First-principles data

Crystal & Space group & Case & Functional & Remark & Result & lab value \\
\hline
Cs$_2$In$_5$Pd$_3$Rb & P$\bar{6}$m2, #187 & - & r2SCAN+rVV10 & - & volume per atom 41 Å3/atom & - \\
Li$_{12}$CH$_{16}$ & I$\bar{4}$3m, #217 & - & r2SCAN & - & net magnetization 0.0 Bohr magnetons per atom & - \\
Rb2WS4 & C2/m & - & r2SCAN+rVV10 & - & K$_0$ 17 GPa & - \\
Na$_{8}$Al$_{6}$HSi$_{6}$O$_{26}$Br & P1 & - & HSE06 & - & calculated minimum direct energy gap 4.85 eV; calculated band gap with SOC 4.85 eV & - \\
Be$_3$MgS$_6$Zn$_2$ & Pna2$_1$, #33 & - & r2SCAN & - & modulus of elasticity in shear 44 GPa; tensile modulus 112 GPa & - \\
AcBaNO$_3$Si & P2$_1$/c, #14 & - & r2SCAN & - & E$_{form}$ -2.9 eV atom⁻¹ & - \\
PdSe & P4$_2$/mbc, #135 & - & r2SCAN & - & net magnetization 0.0 Bohr magnetons per atom & - \\
yttrium scandium lead nitride YSc₂PbN & P4/mmm & - & r2SCAN & - & volume per atom 19 Å3/atom & - \\
O$_4$RhTa (100) surface & I4$_1$md, #109 & - & r2SCAN & - & adsorption energy of intact CH$_4$ (r²SCAN) -0.60 eV & - \\
AsO$_5$Ta & Cmc2$_1$, #36 & - & an optimally tuned hybrid with spin-orbit coupling & - & calculated energy gap 6.0 eV & - \\
AsSc$_4$Te$_3$ & Cmmm, #65 & - & r2SCAN+rVV10 & - & net magnetization 0.0 Bohr magnetons per atom & - \\
Cd2Rh2O7 & Fd-3m & (111) surface, slab: large & RPBE & - & OH adsorption energy (RPBE) 1.04 eV; OOH adsorption energy (RPBE) 4.04 eV; E$_{ads}$(OH) − E$_{ads}$(OOH) (RPBE) -3 eV & - \\
CuGa$_3$O$_5$ & P2$_1$/m, #11 & - & r2SCAN+U+rVV10 & - & calculated minimum direct energy gap 1.42 eV & - \\
B20 GeMn & - & - & r2SCAN & - & net magnetization 0.0 Bohr magnetons per atom & saturation moment per atom = 0.95 μB (B20, in a saturating field, 5 K, approximate; field-induced technical saturation above about 13 T, helimagnet, magnetization curves) \\
cubic perovskite SrTaO3 & Pm-3m & (111) surface & r2SCAN & - & work function Φ 2.8 eV & - \\
K$_2$PdSe$_2$ & Cmc2$_1$, #36 & - & r2SCAN+rVV10 & - & ρ 4.17 g/cm3; E$_{hull}$ (compound itself excluded from the hull) 22 meV/atom; E$_{coh}$ 3.36 eV atom⁻¹ & - \\
Cu$_2$Ni$_3$Sc (11$\bar{2}$0) surface & R3m, #160 & non-spin-polarized & r2SCAN & - & specific surface energy 2.1 J/m² & - \\
Rb3VTeSe3 & Pnma & - & r2SCAN+rVV10 & - & E$_{form}$ -1.2 eV atom⁻¹ & - \\
CsN$_{18}$Ti$_{15}$ & P$\bar{3}$1m, #162 & - & r2SCAN & - & calculated energy gap 0.0 eV & - \\
Sc4Zr8N15 & C2/m & slab: large & r2SCAN & −0.32 eV and −0.47 eV on other faces & meta-GGA (r2SCAN) adsorption energy for *F 0.08 eV & - \\
F$_4$O$_4$TeZn$_3$ & P2/m, #10 & - & G₀W₀@r2SCAN & - & calculated G₀W₀ quasiparticle band gap 3.98 eV & - \\
Bi$_8$Ge$_6$O$_{25}$ & P1, #1 & - & HSEsol & - & calculated minimum direct energy gap 4.63 eV; calculated band gap with SOC 4.20 eV; ρ 7.11 g/cm3; E$_{hull}$ (compound itself excluded from the hull) 42 meV/atom & - \\
Ac$_2$CsCuSe$_3$Te & Cmcm, #63 & - & r2SCAN+rVV10 & - & modulus of elasticity in shear 19 GPa; tensile modulus 48 GPa & - \\
ordered Zr$_{0.8}$Ti$_{0.2}$N & I4/m, #87 & - & r2SCAN & - & net magnetization 0.0 Bohr magnetons per atom & - \\